## amorphous In-Ga-O with In:Ga = 1:2, O atom (bonded to 3 In and 1 Ga; 3.05 Å from the defect) at interstitial H (charge +1; as a hydroxyl; nearest metals In at 2.5 Å, In at 2.5 Å, In at 2.7 Å, Ga at 2.7 Å and Ga at 2.7 Å)
r²SCAN results
remark: not checked against measurements; a learned potential made the glass; without the cell's charged background, about 0.2 eV higher per unit of positive charge; with the core hole its sign may differ
initial-state chemical shift of the O 1s binding energy from its mean in the defect-free film: 0.11 eV
O 1s binding energy shift in the initial-state approximation, relative to the same atom without the defect: 0.09 eV

## reaction SiH3CH3* → SiH2CH3* + H* on Si-terminated PtSi(011) (axes b < a < c) precovered with 3.8 CH3 per nm², 1.58 nm² cell
rev-vdW-DF2 results
Si-H bond length in the transition state (breaking bond): 1.71 Å
ν‡ (magnitude of the imaginary frequency, fixed slab): 241 cm⁻¹
transition-state net Bader charge of the adsorbate: -0.21 e
zero-point energy correction to the forward activation energy: -0.05 eV